With r2SCAN+D3(BJ), we obtain for Sb$_{\mathrm{Se}}$ (site 4 of 5) in trigonal Hf$_4$S$_3$Se$_5$ (P3m1) (sublattice concentration 1/20) a lattice constant a of 3.703 Å, a unit cell dimension c of 24.51 Å, a doped-site bond distance d$_{avg}$, averaged over the 3 nearest neighbours of 2.909 Å and a relative change in volume per atom of 0.459 %.
With r²SCAN, we obtain for InGa7N7As (Pm) a lattice constant a of 5.398 Å, a cell parameter along the b axis of 3.265 Å and a unit cell dimension c of 11.78 Å.
With PBEsol, we obtain for Sr$_{\mathrm{La}}$ (6-fold site) in orthorhombic NbLa$_3$O$_7$ (Pnma) (sublattice concentration 1/12) a lattice constant a of 7.731 Å, a cell parameter along the b axis of 11.06 Å, a unit cell dimension c of 7.626 Å, a doped-site bond distance d$_{avg}$, averaged over the 6 nearest neighbours of 2.554 Å and a relative change in volume per atom of 0.202 %.
Calculations on C$_{\mathrm{N}}$ (site 1 of 3) in monoclinic Zr$_6$N$_5$ (C2/m) (sublattice concentration 1/15) with r²SCAN yield a lattice constant a of 5.641 Å, a cell parameter along the b axis of 9.759 Å, a unit cell dimension c of 5.636 Å, a doped-site bond distance d$_{avg}$, averaged over the 6 nearest neighbours of 2.287 Å and a relative change in volume per atom of 0.543 %.